lead manganese tungstate (C2/m) by WC => largest local magnetic moment (spin contribution) 4.413 Bohr magnetons
CsK2RhO2 (I4/mmm), +3% biaxial strain in the (001) plane, other dimensions held by PBEsol => largest local magnetic moment (spin contribution) 1.303 Bohr magnetons, energy relative to the unstrained structure 7.377 meV per atom, mean in-plane stress σ<sub>∥</sub> (positive = tensile) 1.667 GPa
OsTlBr<sub>6</sub> (R-3m) by HSE06 => largest local magnetic moment (spin contribution) 2.076 Bohr magnetons
NiTiO3 (R32) by HSE06 (remark: not the ground state) => largest local magnetic moment (spin contribution) 1.701 Bohr magnetons; vs experimental value: NiTiO3 (R-3): ordered moment 2.3 μB (for Ni, neutron diffraction)